Formula  System  Method  Remark  Result
oxidation of the Ge–Si bond in the SiGe cluster model GeH(OH)2-SiH3 by H2SO5 in aqueous solution  3 further explicit waters, etchant at 1 mol/L, its parts already together, multistep oxidation  LC-ωPBE-D3(BJ)/SMD//B3LYP-D4  this method missed its lab check; the change with temperature is unreliable; ωB97M-V's barriers for Ge and SiGe are far above those from measured etch rates  log10 of the Eyring rate per bond in s⁻¹ (80 °C, 1 mol/L of preassociated etchant) -1.6; log10 of the Eyring rate per bond in s⁻¹ (130 °C, 1 mol/L of preassociated etchant) -1.1
AlN(0001), with NH2 on three in four of the top Al atoms and NH3 on the rest, after adsorbing 4.0 HCl per nm²  1.00 nm² cell  r²SCAN+rVV10  the polar slab has an unscreened field  highest occupied level of the slab's upper half (relative to vacuum) -5.53 eV; lowest unoccupied level of the slab's upper half (relative to vacuum) -1.33 eV